Simulation summary

## orthorhombic AuIn4 in Ccce, no. 68, under +1.5% shear between [001] and [010]
PW91 results
N(E) within ~0.2 eV of EF: 0.389 states/eV per atom

## TaSbO5 in I4mm, at 7.5 GPa
DFT-PBEsol results
cell volume per atom: 17.4 Å³ per atom

## Ta4Co6RhCu in Cm
DFT-PBE results
N(E) within ~0.4 eV of EF: 1.275 states/eV per atom
spin polarization near EF: -8.14 %
maximum atom-resolved spin moment: 0.895 μB

## rhombohedral C2SiTi in R3m, no. 160, biaxially strained by +0.75% in the (0001) plane
DFT-PBEsol results
cell volume per atom: 11.7 Å³ per atom

## tetragonal Ge5Si in I-4m2, no. 119
GFN1-xTB (tight binding) results
cell volume per atom: 23.9 Å³ per atom

## HgSnBi2 in R3m
LDA+SOC results
N(E) within ~0.2 eV of EF: 0.195 states/eV per atom
Fermi-surface average of vF: 4.692 10⁵ m/s

## TiCrC2 in R-3m, +0.5% biaxial strain in the (0001) plane
DFT (LDA) results
N(E) within ~0.2 eV of EF: 0.509 states/eV per atom
Fermi-surface average of vF: 2.795 10⁵ m/s

## cubic stannic sulfide in Fd-3m, no. 227
DFT-r2SCAN results
softest optical mode frequency at q = 0 (negative if unstable): 63.66 cm⁻¹
relative permittivity εr (electronic contribution, averaged over directions): 6.378
static refractive index n(0) averaged over directions: 2.526
ne − no: 0.000
expt.: SnS2 (CdI2 type, P-3m1): size of the birefringence 0.69 (single crystal, at 690 nm); SnS2 (P-3m1): electronic permittivity 5.7 (along c, infrared reflectivity), refractive index 2.85 (in the basal plane)

## hexagonal Mo2NbReS8 in P-6m2, no. 187
TPSS results
N(E) within ~0.4 eV of EF: 0.402 states/eV per atom

## orthorhombic HfO6Sr2Ti in Amm2, no. 38
DFT-PBE results
longest Sr–X distance (X = first-shell neighbor): 3.153 Å

## trigonal AsIn3NSb in P3m1, no. 156, biaxially strained by +0.8% in the (0001) plane
DFT-r2SCAN results
N(E) within ~0.4 eV of EF: 0.122 states/eV per atom
elastic strain energy: 0.969 meV/atom
half-trace of the in-plane stress tensor (compression negative): 0.765 GPa

## orthorhombic Be3O4Zn in Amm2, no. 38
DFT-PBEsol results
longest O–X distance (X = first-shell neighbor): 1.945 Å

## rhombohedral Ag7CuO4 in R-3m, no. 166, biaxially strained by -2% in the (10-10) plane
DFT-PBE results
cell volume per atom: 17.7 Å³ per atom

## CrMoO6 in P4/mmm, on the lattice of WMoO6
DFT-PBE results
magnetization M: 0.03 μ_B/atom

## Hf4ZrN5 in R-3m, -1% biaxial strain in the (0001) plane
DFT-PBEsol results
N(E) within ~0.2 eV of EF: 0.312 states/eV per atom
elastic strain energy: 3.551 meV/atom
half-trace of the in-plane stress tensor (compression negative): -4.942 GPa

## tetragonal hafnium silicon selenide in P4/nmm, no. 129, in the unit cell of HfSiS
DFT-r2SCAN results
calculated energy band gap: 0.00 eV

## rhombohedral CeZr in R-3m, no. 166
SevenNet-0 (machine-learned potential) results
cell volume per atom: 25.1 Å³ per atom

## monoclinic C5Nb2Ta3 in C2/m, no. 12
PET-OMAD-S (machine-learned potential) results
softest optical mode frequency at q = 0 (negative if unstable): 88.32 cm⁻¹

## tetragonal trimolybdenum phosphide in I-42m, no. 121, biaxially strained by -2.4% in the (001) plane
PET-OMat-S (machine-learned potential) results
elastic strain energy: 19.65 meV/atom
half-trace of the in-plane stress tensor (compression negative): -9.159 GPa

## rhombohedral lutetium sesquioxide in R-3c, no. 167
DFT-PBEsol results
remark: doubtful: it includes the strain energy of another functional's geometry
formation energy per atom: -3.60 eV per atom
expt.: Lu2O3 (Ia-3): formation enthalpy -449.8 kcal/mol (298 K)

## CuGaTe2 in I41/amd
PET-MAD-S 1.6 (machine-learned potential) results
Debye characteristic temperature from elastic data: 238.4 K
expt.: CuGaTe2 (chalcopyrite, I-42d): Debye temperature 183 K

## ReSSe in P-3m1
DFT (LDA) results
N(E) within ~0.2 eV of EF: 0.605 states/eV per atom

## TiRuIr2O8 in Pmmm
MACE-MPA-0 (machine-learned potential) results
VRH shear modulus G: 65.09 GPa
isotropic Young's modulus in the Voigt–Reuss–Hill (VRH) scheme: 177.9 GPa

## orthorhombic NbO6Pb2Sc in Amm2, no. 38
DFT-PBE results
formation energy per atom: -2.29 eV per atom

## tetragonal niobyl arsenate in P4/nmm, no. 129, +1% strain applied along the [110] axis
MACE-MPA-0+D3(BJ) (machine-learned potential) results
cell volume per atom: 13.5 Å³ per atom

## monoclinic InN2Sc in C2/m, no. 12, +2.4% strain applied along the [001] axis
DFT-PBE results
cell volume per atom: 12.5 Å³ per atom

## triclinic FeHSe2 in P-1, no. 2, pressurized to 6 GPa
MS2 results
N(E) within ~0.4 eV of EF: 0.312 states/eV per atom

## orthorhombic ClGeHO in Pmm2, no. 25
DFT-PBE results
formation energy per atom: -0.78 eV per atom

## tetragonal AgIO4 in I-42m, no. 121, biaxially strained by -0.5% in the (001) plane
vdW-DF-C09 results
remark: without LO-TO splitting
highest Γ-point phonon frequency: 662 cm⁻¹

## 33R-carborundum in R3m, no. 160, -3% strain applied along the [1-100] axis
GFN1-xTB (tight binding) results
hole effective mass mh* harmonically averaged over directions: 1.025 m0
expt.: unstrained SiC (α, P63mc): hole mass 1 m_e (weighted average)

## trigonal AlAs3Sb2 in P3m1, no. 156
rSCAN results
remark: doubtful: it includes the strain energy of another functional's geometry
formation energy per atom: -0.06 eV per atom

## cubic Ge2Mn7Zn6 in Fd-3m, no. 227
DFT-PBE results
cell parameter a: 11.96 Å